Simulation summary

Calculations on CH3CH2NHCH3 on Ru(10-15) with rev-vdW-DF2 yield a shortest bond from adsorbate N to surface Ru of 2.20 Å, a C-C bond length within the adsorbate of 1.52 Å and a longest C-N bond length within the adsorbate of 1.49 Å.